DFT results

crystal	system	functional	bond length from Sc to the ligand's phosphoryl O [Å]	shortest Sc–O(water) distance [Å]	longest Sc–OH2 bond length [Å]
[Sc(H2PO4)(H2O)5]2+ (solvent: water)	octahedral, singlet, ligand bound by 1 phosphoryl O, protonated at phosphoryl O ×2; ligand, in any protonation state: phosphate	B3LYP-D4/C-PCM with no outer waters	2.003	2.141	2.158
aqueous [Sc(HPO4)(H2O)5]⁺	pentagonal bipyramidal, singlet, ligand bound by 2 phosphoryl O, protonated at phosphoryl O; ligand, in any protonation state: phosphate	B3LYP-D4/C-PCM with no outer waters	2.122	2.176	2.250